Computed values

RPBE on r2SCAN geometries run on OsAl (Pm-3m), vanadium diffusion by exchange with a vacancy, on Al's site, paired with a vacancy of Al, rich limits set by the pure elements or spontaneous vacancies, ignoring other compounds (remark: the same calculation in r2SCAN missed its lab check; a lower, disordered structure isn't counted; diffusion in real samples may be far faster) finished: activation energy of diffusion with equilibrium vacancies, Os-rich = 6.40 eV, activation energy of diffusion with equilibrium vacancies, Al-rich = 7.13 eV